DFT results

film of monoclinic zinc pyrovanadate (021) on cubic silicon (110)
functional: r2SCAN+rVV10 with HSE06 band edges
valence-band offset (Zn₂V₂O₇ minus Si): -2.49 eV
conduction-band offset (Zn₂V₂O₇ minus Si): -0.155 eV